Computed values

formula & space group & method & result \\
\hline
Ca2 O6 Rh1 Sr1 & No. 14 & DFT-r2SCAN & average Bader volume per Sr atom 16.2 Å3; average Bader volume per Ca atom 12.1 Å3; average Bader volume per Rh atom 9.6 Å3; average Bader volume per O atom 14.2 Å3 \\
HfRuSi & Ima2 & DFT-r2SCAN & second-order elastic constant C$_{44}$ 122 GPa; second-order elastic constant C$_{55}$ 135 GPa; second-order elastic constant C$_{66}$ 140 GPa \\
Ni1 O6 Pu1 Sr1 & No. 15 & r2SCAN+U & hole eff. mass (2° from a) 13 m0; m$_{h}$* along b 44 m0; m$_{h}$* (2° from c*) 49 m0 \\
Mg2 Ru1 Si2 & No. 12 & DFT-r2SCAN & bulk modulus B$_{0}$ 101 GPa \\
Au1 Sb1 & No. 225 & DFT-r2SCAN & real part of the dielectric function at 633 nm -23; imaginary part of the dielectric constant at a wavelength of 633 nm 18 \\
Bi6 O12 Ru1 & No. 2 & DFT-r2SCAN & magnetic moment 0.00 Bohr magnetons per atom \\
O6 Os1 Ra2 Sc1 & No. 225 & DFT-r2SCAN & electron occupation of the 3d subshell per scandium atom 1.3; mean energy of the filled scandium 3d states measured from the valence band edge -3.94 eV; electron occupation of the 5d subshell per osmium atom 5.3; mean energy of the filled osmium 5d states measured from the valence band edge -4.42 eV; electron occupation of the 2p subshell per oxygen atom 5.1; mean energy of the filled oxygen 2p states measured from the valence band edge -3.43 eV \\
Fe$_{2}$P$_{2}$O$_{7}$·2H$_{2}$O & No. 14 & DFT-HSE06 & calculated smallest valence-to-conduction band separation at the same k-point 4.08 eV \\